Simulation summary

the gas-phase reaction Mo(CO)5 + SiH3OH → MoH(OSiH3)(CO)5, second reactant: a molecular model of a lone silanol, in its smallest model; surface modeled: silica by ωB97M-V//ωB97X-D3(BJ) (remark: not checked against measurements) → ΔH of reaction at 298 K -13.6 kJ mol⁻¹, ΔG of reaction at 100 °C and 1 bar 43.5 kJ mol⁻¹, ΔG of reaction at 200 °C and 1 bar 59.6 kJ mol⁻¹, ΔG of reaction at 300 °C and 1 bar 75.7 kJ mol⁻¹, ΔG of reaction at 400 °C and 1 bar 91.6 kJ mol⁻¹